{"compound": "MoF6 on chlorine-terminated monoclinic HfO2(-111) with terminal and bridging Cl densities of 2.3 and 6.9 per nm²", "system": "coverage 0.76 per nm², intact", "method": "r2SCAN+rVV10", "remark": "not checked against measurements", "adsorption energy E_ads (negative = exothermic) [eV]": -0.33}
{"compound": "clean RuAl(110) surface", "system": "surface Ru atom (bonded to 6 Al and 4 Ru, and to O and C of the adsorbate; 0.1 Å above the adsorbate-free surface's top heavy atom; one of 3 alike) beside intact adsorbed tricarbonyl(1,3-cyclohexadiene)ruthenium, coverage 1.00 per nm²", "method": "r2SCAN ΔSCF on r2SCAN+rVV10 geometries", "remark": "its lab check passed, but had no case like this; its calibration, in a metal, may not carry over", "Ru 3d5/2 BE (vs. E_F, one-point calibration to experiment) [eV]": 278.94}
{"compound": "gaseous HfH(NMe2)", "system": "name: (dimethylamido)hydridohafnium", "method": "binary-encounter-Bethe (BEB) theory on Hartree-Fock orbitals with an ωB97M-V threshold", "remark": "not checked against measurements; Hartree-Fock's electronic state may differ from DFT's; the spin-orbit correction may lower a closed shell slightly too much", "electron-impact ionization rate constant (Maxwellian EEDF, T_e = 2 eV) [m³/s]": 2e-15, "electron-impact ionization rate constant (Maxwellian EEDF, T_e = 3 eV) [m³/s]": 8.6e-15, "electron-impact ionization rate constant (Maxwellian EEDF, T_e = 5 eV) [m³/s]": 3.4e-14, "electron-impact ionization rate constant (Maxwellian EEDF, T_e = 10 eV) [m³/s]": 1.3e-13}
{"compound": "La2O3", "space_group": "P-3m1", "system": "cleavage on the (0001) plane, A-type structure, cut between atomic planes 1.79 Å apart, with O outermost on both sides", "method": "r2SCAN", "remark": "not checked against measurements", "relaxed cleavage energy (sum over both faces, 1×1 cell) [J m-2]": 1.60, "rigid W_sep (both faces together, unrelaxed) [J m-2]": 1.623, "ideal cleavage strength (rigid separation) [GPa]": 13.4, "crack opening at the maximum of the traction–separation curve [Å]": 0.45, "rigid separation energy per cut bond [eV]": 0.68}
{"compound": "Si(100)-(2×1):H with H–Si–Si–H dimers", "system": "Al atom (in C2H6Al; bonded to 2 C, and to Si of the surface) of reacted AlHMe2 (inserted into a surface Si-Si bond), coverage 0.85 per nm²", "method": "PBEsol ΔSCF on r2SCAN+rVV10 geometries", "remark": "not checked against measurements; other products may be lower", "core-level Al 2p3/2 binding-energy shift (relative to Al bonded to H and 2 C in gaseous AlHMe2) [eV]": -2.24}
{"compound": "native cobalt oxide, modelled as wurtzite CoO(0001) with 5.7 bridging OH/nm²", "system": "tricarbonyl(trimethylenemethane)ruthenium adsorbed on a full inhibitor layer of acetic acid (bound by AcOH + OH* → C2H3O2* + H2O; 5.7 per nm²), 1.40 nm² cell", "method": "r2SCAN+rVV10", "remark": "not checked against measurements", "adsorption energy for molecular (undissociated) adsorption, negative if favorable [eV]": -0.42}
{"compound": "gas-phase dissociative ionization e⁻ + Sn(dmamp) → Sn⁺ + dmamp + 2 e⁻", "system": "dmamp: 1-dimethylamino-2-methyl-2-propoxo", "method": "r2SCAN-D4//ωB97X-D3(BJ)", "remark": "not checked against measurements", "0 K thermochemical threshold energy [eV]": 10.76}
{"compound": "Pd", "space_group": "Fm-3m", "system": "Cl diffusing interstitially, at the highest saddle for diffusion in three dimensions, Cl next to 7 Pd", "method": "r2SCAN", "remark": "run without spin, though r2SCAN would give the crystal moments", "d_min(Cl-Pd) [Å]": 2.14, "distance from Cl to the nearest ideal Pd lattice site [Å]": 1.60, "site-to-site distance d for the Cl jump [Å]": 1.68}
{"compound": "Ir", "space_group": "Fm-3m", "system": "interstitial F", "method": "PBEsol", "remark": "not checked against measurements; may not be converged with the cell's size", "formation energy above that of the most favorable F site [eV]": 2.64}
{"compound": "reaction GeH2(OH)-GeH3 + H2O (Ge-Ge cleavage, aqueous, Ge cluster model)", "system": "3 further explicit waters, in pure water, direct path with no adduct", "method": "PBE0-D3(BJ)/SMD//B3LYP-D4", "remark": "this method missed its lab check; ωB97M-V's barriers for Ge and SiGe are far above those from measured etch rates", "activation free energy at 25 °C (largest rise from the reactants or any earlier minimum) [kJ mol⁻¹]": 143.1, "decadic logarithm of the Eyring–Polanyi rate per bond in s⁻¹ at 25 °C in neat water": -12.3}
{"compound": "adsorbed N atoms on γ-TiAl(110) with Al termination", "system": "1.37 nm² cell", "method": "RPBE//rev-vdW-DF2", "remark": "not checked against measurements; the surface itself rearranges; may be far too high, as forms that rebuild the surface were set aside", "average formation energy per adsorbate with respect to N2 gas, 14.6 adsorbates/nm² [eV]": -1.17}
{"compound": "V_N near the Si3N4/Al0.25Ga0.75N interface on the polar faces of Al0.25Ga0.75N", "system": "3.3 Å into the Al0.25Ga0.75N from interface 2, the N face, (000-1), of Al0.25Ga0.75N against Si3N4, at a site bonded to 1 Al + 3 Ga", "method": "TASK", "remark": "one site in one model; the same calculation in HSE06 missed its lab check", "+1/-1 trap level above the Al0.25Ga0.75N valence band edge [eV]": 2.64}
{"compound": "the gas-phase dissociative electron attachment e⁻ + ZrH2 → ZrH⁻ + H", "method": "CCSD(T)//ωB97X-D3(BJ)", "remark": "not checked against measurements", "0 K thermochemical threshold energy [eV]": 2.13}
{"compound": "OH-terminated α-cristobalite SiO2(101), 4.9 single SiOH/nm²", "system": "reaction O-H* + SiH2(NHtBu)2 → O-SiH2(NHtBu)* + tBuNH2 (first ligand exchange), 1.63 nm² cell", "method": "r2SCAN+rVV10", "remark": "this method missed its lab check on barriers", "transition-state energy relative to the adsorbed state [eV]": 0.38, "apparent activation energy (TS relative to the separated reactants) [eV]": -0.78, "reverse barrier height with respect to the products in their adsorbed state [eV]": 0.92, "overall activation energy, largest rise from any state to a later one, with desorption included [eV]": 0.49}
{"compound": "interstitial H near the interface of amorphous Al2O3 on amorphous InGaZnO4", "system": "0.8 Å into the amorphous InGaZnO4 from interface 1, bonded to 1 O at charge +1, bonded to 1 Ga + 1 Zn at charge -1", "method": "r2SCAN", "remark": "one site in one model; one charge is only metastable; the same calculation in HSE06 missed its lab check", "E_t − E_v (+1/-1), a-InGaZnO4 [eV]": 3.11}
{"compound": "gaseous HfH2F2⁺", "system": "doublet, rearranged, cation of: difluorodihydridohafnium", "method": "ωB97X-D3(BJ)", "zero-point energy correction [eV]": 0.463, "lowest normal-mode frequency (harmonic) [1/cm]": 41, "maximum harmonic wavenumber ν̃_max [1/cm]": 4214}
{"compound": "diffusion of the Ni vacancy along the coincidence interface of NiAl(110) with bcc Ta(110)", "system": "matched at 2:3 surface cells, rotated by 0°, Ta strained by 0.1% and 0.1%", "method": "r2SCAN", "remark": "this method missed its lab check; an idealized interface; may depend on the cell's width", "migration barrier along [1-10] [eV]": 2.18, "migration barrier along the easiest direction, referenced to bulk [eV]": -1.36, "migration barrier in the easiest direction minus the bulk's, plus the segregation energy [eV]": -1.35}
{"compound": "Cu substituting for Al at the metastable form of the coincidence interface of Al-terminated θ-CuAl2(001) with N-terminated WC-type TaN(0001)", "system": "one antisite atom per 1.08 nm², matched at 3:15 surface cells, rotated by 15°, TaN strained by 0.1% and -3.7%", "method": "RPBE", "remark": "not checked against measurements; an idealized interface, with no sites tried inside the TaN; the clean interface may be only metastable; a lower structure may exist", "impurity segregation energy at the most favourable site with respect to a substitutional lattice site in bulk CuAl2 (negative = exothermic) [eV]": -0.70}
{"compound": "ion-pair production in the gas phase (e + La(SH)2 → La(SH)⁺ + SH⁻ + e)", "method": "r2SCAN-D4//ωB97X-D3(BJ)", "remark": "not checked against measurements", "0 K thermochemical threshold energy [eV]": 7.18}
{"compound": "LiCu2Ge", "space_group": "Fm-3m", "method": "r2SCAN", "remark": "not checked against measurements", "Ge p-state weight in the summed PDOS at E_F [%]": 51}
{"compound": "Si3N4(0001) (β phase, NH2: 6.0 nm⁻², NH: 6.0 nm⁻²)", "system": "surface N atom (bonded to 2 H and Si, and to Hf of the adsorbate; donating an H bond to N; 0.1 Å above the adsorbate-free surface's top heavy atom; one of 2 alike) beside the adsorbed product of the step Hf-N-H* + SiH2I2 → Hf-N-SiH2I* + HI (earlier: HfCl4 binds at N-H and loses Cl as HCl, then NH3 replaces the grafted group's Cl with NH2, releasing HCl (three times)), coverage 0.67 per nm²", "method": "r2SCAN ΔSCF on r2SCAN+rVV10 geometries", "remark": "its lab check passed, but had no case like this; the product may have lower forms", "N 1s core ionization energy (relative to the vacuum level of the surface with no adsorbate, calibrated using one experimental peak) [eV]": 402.13, "binding energy offset of the nitrogen 1s photoemission peak from the substrate's own peak [eV]": 1.71, "N 1s CLS in the initial-state approximation, relative to the substrate peak [eV]": 1.06, "final-state contribution to the N 1s core-level shift relative to the substrate peak [eV]": 0.65}
{"compound": "Li2Pd3B", "space_group": "P4_332", "system": "r2SCAN structure", "method": "LAK", "average carrier speed at the Fermi level [×10⁵ m/s]": 3.69}
{"compound": "a single Al adatom at an A step (with a square microfacet), with Ge in every second site of its edge, of Al(111)", "method": "r2SCAN+rVV10", "remark": "this method missed its lab check on metal adatoms; the added element's arrangement is assumed; one such structure, met by chance", "E_ads relative to the isolated atom, incorporated or surface-restructured configuration [eV]": -3.910}
{"compound": "CaPd2Ge2", "space_group": "I4/mmm", "system": "r2SCAN structure", "method": "r2SCAN + SOC", "Sharvin conductance per unit area through the (001) plane [×10¹⁵ S/m²]": 0.619, "Sharvin conductance per unit area through the (100) plane [×10¹⁵ S/m²]": 0.669, "Sharvin conductance per unit area through the (110) plane [×10¹⁵ S/m²]": 0.659, "Sharvin conductance per unit area through the (101) plane [×10¹⁵ S/m²]": 0.676, "Sharvin conductance per unit area through the (111) plane [×10¹⁵ S/m²]": 0.673}